| Crystal | Case | Theory | Remark | Cl-Ta bond distance [Å] | Δz above the uppermost heavy atom of the adsorbate-free surface [Å] |
|---|---|---|---|---|---|
| pristine AlN(10-10) | Cl atom (in Cl4Ta; bonded to Ta) of reacted TaCl5 (split into Cl4Ta (on Al and N) and Cl (on Al)), coverage 1.08 per nm² | r²SCAN+rVV10 | other products may be lower | 2.33 | 3.8 |